rVV10 run on SrBi2O4 (R-3m), +1.5% uniaxial strain along [11-20] finished: strain energy E_s = 0.555 meV per atom, axial stress under uniaxial loading (tensile positive) = 0.633 GPa
r2SCAN run on Nb6As5P (#189), on the lattice of Mo6As5P (remark: without LO-TO splitting) finished: highest optical phonon frequency at Γ = 400 1/cm
revTPSS run on Ta2Ti3Ir (#166) finished: DOS within ~0.2 eV of E_F = 0.897 states/eV per atom
r2SCAN run on SrCa3TeS3 (#38) (remark: doubtful) finished: electron effective mass = 0.40 m_e